DFT results

compound & space group & system & functional & remark & result \\
\hline
MgMn$_{2}$P$_{2}$O$_{8}$ & P$\bar{1}$ & temperature: 300 & Boltzmann equation in PET-OMat, on a structure that the potential relaxed and DFT didn't & without scattering by spins & MLIP-BTE ⟨κ$_{lat}$⟩ at 300 K 3.52 W/mK; lattice contribution to the thermal conductivity at 300 K, maximum over all directions (Boltzmann transport, machine-learnt potential) 4.19 W/mK; MLIP-BTE phonon thermal conductivity at 300 K, minimised over all directions 2.71 W/mK; max/min LTC anisotropy at 300 K (MLIP-BTE) 1.54; directionally averaged lattice thermal conductivity κ$_{L}$ of the isotopically pure crystal at 300 K from the phonon BTE with an ML potential 3.53 W/mK; a-axis lattice thermal conductivity at 300 K (BTE, machine-learned potential) 3.81 W/mK \\
HoCrTeO6 & P-31c & gap: own, wavelength: 248, period: 100, width: 30, height: 150 & Meep, on r2SCAN+U+rVV10 & - & wire-grid extinction ratio (ER) at λ = 248 nm 5.8 dB; wire-grid transmission for the passed polarisation at 248 nm 82 % \\
ordered In$_{0.5}$Al$_{0.5}$N & Pmc2$_{1}$ & (130) face & r2SCAN meta-GGA & - & E$_{surf}$ 1.86 J m⁻² \\
ZnSb2F8 & C2/m & element: F, site: F2 & BSE on r2SCAN & - & BSE core-exciton binding energy of the first F K-edge peak 1.9 eV; linear dichroism at the F 1s absorption edge 3.99 Mb \\
InTi$_{3}$C$_{4}$ & Pm$\bar{3}$m & - & linear response in r2SCAN & - & electron-phonon coupling constant λ 0.45 \\
NiLi$_{4}$Si$_{2}$O$_{7}$ & Cc & - & r2SCAN+U & the magnetic order is undecided & maximum local magnetic moment 1.67 μ_B; saturation magnetisation μ_0M_s 0.00 T; energetic preference for ferromagnetism over the lowest-lying alternative ordering 0.0 meV per magnetic atom \\
Ag2ZnGeS4 & I-42m & - & r2SCAN+rVV10 & - & G-modulus 20 GPa; Young's modulus of elasticity 54 GPa \\
Mg2VI6 & C2/m & - & r2SCAN+U+rVV10 & the magnetic order is undecided & maximum local magnetic moment 2.70 μ_B; saturation magnetisation μ_0M_s 0.11 T; energetic preference for ferromagnetism over the lowest-lying alternative ordering 0.0 meV per magnetic atom \\
Mn$_{2}$RaP$_{2}$ & I4/mmm & - & r2SCAN meta-GGA & - & B$_{0}$ 53 GPa \\
PtIr$_{2}$Sc$_{4}$ & Fd$\bar{3}$m & - & r2SCAN meta-GGA & - & E$_{f}$ -0.75 eV per atom \\
TiSeCl & Pnma & - & r2SCAN+D4 & - & V/N 22.2 Å3/atom \\
V3Zn2N & P4132 & - & r2SCAN meta-GGA & - & G-modulus 136 GPa; Young's modulus of elasticity 336 GPa \\
RuMn$_{3}$Ho$_{4}$Si$_{4}$ & Pm & - & r2SCAN meta-GGA & - & E$_{f}$ -0.71 eV per atom \\
CuCdF4 & I4/mcm & - & HSE06 hybrid DFT & - & highest Γ-point phonon frequency without LO–TO splitting (HSE06) 499 1/cm; HSE06 I$_{IR}$ of the most intense line 318 km/mol per formula unit; HSE06 total integrated infrared absorption intensity per unit volume 16.55 km/mol per Å³; HSE06 IR intensity ratio I$_{max}$/ΣI 26 %; position of the strongest IR peak (HSE06) 444 1/cm \\
Zn$_{2}$Sm & Imma & - & r2SCAN meta-GGA & - & density 7.56 g cm⁻³; E$_{hull}$ (compound itself excluded from the hull) -45 meV atom⁻¹; DOS at E$_{F}$ 0.77 per eV per atom \\
antipovite (Cu$_{5}$O$_{10}$P$_{2}$) & - & - & r2SCAN+U & - & calculated Kane energy at the minimum direct band gap 0.01 eV; calculated optical absorption edge minus bandgap 0.15 eV; birefringence (λ = 589 nm) 0.271; index of refraction n for 589 nm light 2.30 \\
PbSb2Te4 & R-3m & - & HSE06 hybrid DFT & - & calculated E$_{g}$ 0.61 eV \\
Rb$_{3}$SbO$_{3}$ & P2$_{1}$3 & - & HSE06 hybrid DFT & - & calculated min. direct gap 4.34 eV \\
CrBaF$_{7}$ & P2$_{1}$/c & - & r2SCAN meta-GGA & the magnetic order is undecided & magnetization M 0.11 μ_B/atom \\
Sn$_{2}$Cu$_{5}$Te$_{7}$ & C2 & - & r2SCAN, from the optical spectrum & - & intraband plasma energy ħω_p 2.31 eV \\
AlZr$_{2}$N MAX phase & - & - & r2SCAN meta-GGA & - & clean-limit London penetration depth (r2SCAN, with any spin-orbit correction) 57 nm; intrinsic coherence length ξ$_{0}$ (r²SCAN, SOC-corrected where applicable) 1817 nm; electron–phonon coupling constant times mean square phonon energy (r2SCAN, including any spin–orbit correction) 367 meV²; logarithmic average phonon frequency ω$_{log}$ in r2SCAN, including any spin-orbit correction 24.4 meV; superconducting thermodynamic critical field B$_{c}$ at T = 0 K 2 mT \\
BiSnCdSb & R3m & - & r2SCAN+rVV10 & - & B$_{0}$ 40 GPa \\
TcMo$_{2}$Se$_{3}$I & P$\bar{1}$ & - & Boltzmann equation in r2SCAN+rVV10 & - & coherence fraction κ$_{C}$/(κ$_{P}$ + κ$_{C}$) at 300 K from r2SCAN BTE calculations 0.91 %; max-to-min anisotropy ratio of the phonon thermal conductivity at 300 K from r²SCAN BTE calculations 1.08; lowest directional κ$_{L}$ at 300 K (r2SCAN, phonon BTE) 6.91 W/mK; average frequency-normalised phonon linewidth at 300 K (Boltzmann transport, r2SCAN) 0.62 %; mean phonon thermal conductivity κ$_{ph}$ at 300 K calculated using r2SCAN with van der Waals corrections 7.21 W/mK \\
VFeLaCaO$_{6}$ & Pc & - & r2SCAN meta-GGA & only rough, in a semimetal & ω$_{p}$,mid/ω$_{p}$,max (principal values) 0.92 \\